Calculated properties

r²SCAN on r²SCAN+rVV10 geometries run on non-crystalline LaAlO3, one N2 molecule, diffusion bottleneck in a single cell, its center 1.44 Å from the closest atom of the guest-free glass, closest contact d(N–O) = 2.56 Å (remark: not checked against measurements; a learned potential made the glass; bonds of the glass change; what the saddle joins is unconfirmed; the barrier is only a lower bound for its path; a lower path may be missing; the top is approximate, as no saddle converged) finished: ETS − E_gas for permeation (TS: highest point of the easiest path through the glass, gas: free-gas reference state) = 3.10 eV
PBEsol run on β-phase Si3N4 (0001) surface with areal densities of 6.0 OH/nm² and 6.0 NH/nm², band of the antisymmetric deformation of CH3 bonded to Si (6 modes per cell) at the reacting site after the step O-H* + SiMe3(NMe2) → O-SiMe3* + HNMe2, cell covering 1.5 square nanometres (remark: such values missed their lab check in r2SCAN+rVV10; the product may have lower forms) finished: intensity-weighted mean harmonic frequency = 1392 cm^-1
r²SCAN+rVV10//rev-vdW-DF2 run on Al(N(CH3)2)3 adsorbed on Al/Sc-terminated Al3Sc(111) precovered with 5.4 I per nm², 2.03 nm² of surface per periodic cell (remark: the same calculation in rev-vdW-DF2 missed its lab check on clean surfaces; the surface itself rearranges; it binds differently on the clean surface) finished: adsorption energy relative to that on the clean surface (positive = destabilized) = 1.25 eV
HSE06 run on 4H-carborundum, complex of a P atom occupying a Si lattice site and a B atom occupying a C lattice site, 4H polytype, charge +1, spin 1/2, on the quasi-cubic site of C and the quasi-cubic site of Si, about C1 symmetry, nucleus: Si with 3 C at 1.87 to 1.91 Å and 1 B at 2.00 Å, 2.0 Å from the atom with the most spin (remark: the isotropic part lacks core polarization) finished: isotropic hyperfine interaction with the ²⁹Si nucleus = 1.86 MHz, b(²⁹Si) (A∥ = a + 2b) = -13.4 MHz
r²SCAN run on amorphous oxide with a metal composition of In:Ga:Zn = 1:1:2, Zn atom (bonded to 3 O and 1 H; to 4 O without the defect; 1.68 Å from the defect) at an O vacancy holding two H (charge 0; as two H on metals; the missing O was bonded to 1 In, 1 Ga and 2 Zn; nearest metals In at 2.1 Å, Zn at 2.1 Å, Zn at 2.1 Å, Ga at 2.5 Å and Zn at 3.4 Å) (remark: such values missed their lab check; a learned potential made the glass) finished: ⁶⁷Zn quadrupole coupling constant (C_Q) = 8.4 MHz, quadrupolar asymmetry parameter ηQ = 0.89
rev-vdW-DF2 run on Ti(CH3)Cl adsorbed on Ti5Si3(0001) exposing both Si and Ti atoms (remark: the program warned about an electronic state) finished: d(Ti–Cl) in the adsorbate = 2.41 Å
optB88-vdW//rev-vdW-DF2 run on Co/Si-terminated CoSi2(110) with adsorbed cyclo-C(CCH3)CHCHCHCH (remark: the same calculation in rev-vdW-DF2 missed its lab check; the surface itself rearranges) finished: formation energy referenced to gas-phase CH4 and H2 = 6.36 eV
optB86b-vdW on r²SCAN geometries run on Al3 Ru2 in I4/mmm, Re diffusion by exchange with a vacancy, substitutional on the Ru site, paired with V_Ru (remark: not checked against measurements) finished: vacancy–solute binding energy, positive for attraction = 0.32 eV
LDA run on HfO2:Gd (Pca2₁, 6.25% cation-site substitution, 1.56% of O sites vacant for charge balance), uniform cation-plane-crossing switching path through Pbcm (oxygen crosses), (111) film, ε_biax = -2%, one quasirandom Hf30Gd2O63 cell (remark: not checked against measurements) finished: activation barrier for ferroelectric switching = 144.5 meV per formula unit, reaction energy of polarization switching, E_final − E_initial, without dopant rearrangement = 8.8 meV per formula unit, half the switched polarization along c = 65.6 μC cm⁻²
r²SCAN + Landauer transport run on Co in place of Ti at the (101) twin boundary in C54-phase TiSi2, 1.24 solute atoms per nm², with a the shortest axis and c the longest (remark: this method missed its lab check on pure metals' clean boundaries; may not be converged) finished: change in specific resistance relative to the clean grain boundary = 0.646 fΩ m², RA product = 1.63 fΩ m², average probability of electron reflection = 51.1 %, conductance per area from the Landauer formula = 0.3142 ×10¹⁵ S/m²
r²SCAN run on amorphous Ga-Zn oxide (Ga:Zn = 5:1), O atom (bonded to 2 Ga and 1 Zn; 2.68 Å from the defect) at an O vacancy (charge +2; the missing O was bonded to 2 Ga and 2 Zn; nearest metals Ga at 2.2 Å, Ga at 2.4 Å, Zn at 2.5 Å, Zn at 2.8 Å and Ga at 3.4 Å) (remark: such values missed their lab check; a learned potential made the glass) finished: C_Q (e²qQ/h) of ¹⁷O = 6.46 MHz, quadrupolar asymmetry parameter ηQ = 0.24
r²SCAN ΔSCF on r²SCAN+rVV10 geometries run on hydroxylated hexagonal La2O3(0001) (10.0 OH/nm²), C atom (in C3H8AlO2; bonded to 3 H and C; one of 2 alike) of the adsorbed product of the step O-AlMe(OiPr)* + H2O → O-Al(OH)(OiPr)* + CH4 (earlier: AlMe2(OiPr) monomer binds at O-H and loses Me as CH4), areal coverage of 0.83 per square nanometer (remark: not checked against measurements; one of several forms of this termination; the surface is metastable, as it has a lower form; the product may have lower forms; a little less sure, as it converged slowly) finished: C 1s core-level shift (CLS) referenced to the C atom with 3 H and one C as neighbors in an isolated AlMe2(OiPr) molecule = -1.51 eV, final-state (screening) contribution to the C 1s core-level binding-energy shift relative to C bonded to 3 H and C in gaseous AlMe2(OiPr) = -1.15 eV
r²SCAN+rVV10 run on otherwise clean InAs(110), reaction Ga(C2H5)2* → GaC2H5* + H* + C2H4(g) (β-hydride elimination; the group's β H atom goes to a surface In atom that is bonded to its site) at two bonded surface atoms (In-H and As-Ga(C2H5)2), 1.57 nm² cell (remark: not checked against measurements) finished: ΔE_rxn (separated products) = 1.58 eV, ΔE(ads. products), pre-desorption reaction energy = 1.02 eV, energy of desorption of the gaseous product = 0.57 eV
PBEsol on HSE06 geometries run on monoclinic ZrO2 in P21/c, La on Zr's site next to Nb on Zr's site, charge +1, spin 1/2, about C1 symmetry, nucleus: Zr with 7 O at 2.03 to 2.51 Å, 2.51 Å from the atom with the most spin (remark: a lower, rearranged state exists; the isotropic part lacks core polarization) finished: Zr-91 spin-dipolar hyperfine constant A_dip (A∥ = A_iso + 2A_dip) = 0.58 MHz
PBEsol run on Ru in P63/mmc, randomly placed Co atoms on Ru sites, 3.1 per 100 lattice sites, begun with parallel moments finished: mean absolute local magnetic moment = 0.00 μ_B, largest local magnetic moment magnitude = 0.37 μ_B
r²SCAN run on zinc monoxide, complex of H in an interstitial position and a N atom occupying an O lattice site, net magnetization 1 μB (q = +3), 0 μB (q = +2) (remark: one charge is never the lowest (negative U); the pair isn't bound at some charges; one charge would lose its carrier to a band; from an extrapolated curve; such values missed their lab check) finished: energy released on relaxing charge state +3 from the equilibrium geometry of charge state +2 to its own = 0.76 eV, Huang–Rhys factor S for relaxation in charge state +3 from the geometry of charge state +2 = 24
optB86b-vdW run on bilayer of α-In2Se3-type Al2Se3 (fourfold side down) in AbBcA AbBcA stacking, stacking sequence read from the bottom up, capital letters denote anions (remark: not checked against measurements; rough, as the gap is nearly or fully closed; sensitive to the choice of valence shells) finished: total energy minus that of the AbBcA BcCaB stacking = 75.36 meV per unit cell, spacing of the atomic planes bounding the van der Waals gap = 3.875 Å
r²SCAN run on amorphous In2O3 (a-In2O3), O atom (bonded to 4 In; 2.73 Å from the defect) at an O vacancy with one H 2.5 Å away (charge -1; as H on metal; the missing O was bonded to 3 In; the metals nearest to the vacant site are In at 1.7 Å, In at 2.0 Å, In at 2.5 Å, In at 3.3 Å and In at 4.0 Å) (remark: not checked against measurements; a learned potential made the glass; it may ionize in a larger cell; metals trap two of the electrons, and in HSE06 such forms are almost never as stable as charge +1; without the cell's charged background, about 0.2 eV higher per unit of positive charge; with the core hole its sign may differ) finished: O 1s binding energy shift without final-state effects, relative to the O average in the defect-free film = 0.08 eV, O 1s BE shift (initial state only, same atom, defective minus pristine) = -0.04 eV
RPBE//rev-vdW-DF2 run on the reaction 2 Co(acac)3(g) + 11 Si2Cl6(g) → Co2Si(s) + 21 SiCl2(g) + 9 C2H2(g) + 12 CO(g) + 24 HCl(g), acac: acetylacetonate (remark: this method missed its lab check, putting depositions too far uphill) finished: reaction energy from total electronic energies = 76.35 eV, ΔrG at 200 °C, pi = 1 bar for every gas = 30.57 eV, ΔrG at 300 °C, pi = 1 bar for every gas = 22.22 eV, ΔrG at 400 °C, pi = 1 bar for every gas = 13.91 eV
PBEsol on r²SCAN+rVV10 geometries run on a shorted capacitor of polar (Pca21) HfO2 (111) between Ru(0001) electrodes, 6 cation planes thick, hcp Ru strained to fit the film, abrupt single-domain model, polarization counted from cubic fluorite, with 1/2 O added and 1/2 H added for each outermost cation at its top interface, at the top electrode (remark: the same calculation in r2SCAN+rVV10 missed its lab check; includes any change in the interface's bonding) finished: ΔΦB for electrons (P away from electrode − P toward electrode) = 0.16 eV
RPBE//rev-vdW-DF2 run on reaction Ir(C2H4)2(Cp)* → Ir(C2H4)2* + (Cp)* on Ir(211) (remark: this method puts whole depositions too far uphill; an adsorbate's ring lies on the surface, and has nearly left its metal) finished: surface reaction energy ΔE, each adsorbate in its own cell = -1.01 eV
r²SCAN+rVV10 run on non-crystalline MgAl2O4, one He atom, static, min.-energy site, 1 cell, d(center–nearest atom) = 2.67 Å in pristine glass, min. contact d(He···O) = 2.69 Å (remark: a learned potential made the glass) finished: q_Bader(He) = -0.02 e, maximum host-atom displacement = 0.03 Å, E_strain (glass) = 0.00 eV
LDA run on Hf0.5Zr0.5O2 in space group Pca2₁ (No. 29), (101) film, -1% biaxial strain, Hf16Zr16O64 SQS cell, homogeneous polarization switching via the tetragonal phase (remark: the same calculation in r2SCAN+rVV10 missed its lab check; real films switch at far lower fields) finished: theoretical intrinsic coercivity from the steepest slope of the polarization-reversal path, forward = 15.1 MV/cm, Ec (intrinsic, max. path slope, backward) = 15.1 MV/cm
r²SCAN+rVV10//rev-vdW-DF2 run on reaction Mo((CH3)3CN)2(N(CH3)2)2* → Mo((CH3)3CN)(N(CH3)2)2* + (CH3)3CN* on Si-terminated tetragonal MoSi2(112) precovered with 19.4 Mo per nm², 1.65 nm² of surface per periodic cell (remark: the same calculation in rev-vdW-DF2 missed its lab check on clean surfaces' barriers; the clean surface was searched harder than the layer; only an estimate, as no saddle converged; the clean surface's value is doubtful) finished: ΔETS relative to the clean surface (gas-phase reference for both) = -4.97 eV